crystal	system	method	remark	quadrupole coupling C_Q of ¹⁷O [MHz]	field-gradient asymmetry η
low-density amorphous structure of InGaZnO4 at 5.24 grams per cubic centimetre	O atom (of a hydroxyl; neighbours Zn at 2.08 Å (which has 4 O), In at 2.21 Å (6 O), In at 2.47 Å (6 O); H at 0.976 Å; 0.98 Å from the defect) at an O vacancy holding two H (charge +2; as one H on metal and a hydroxyl; the missing O was bonded to 1 In, 1 Ga and 1 Zn; nearest metals Ga at 1.6 Å, Zn at 2.0 Å, Zn at 3.0 Å, In at 3.0 Å and In at 3.6 Å)	DFT-r2SCAN	such values missed their lab check; a learned potential made the glass	-5.38	0.73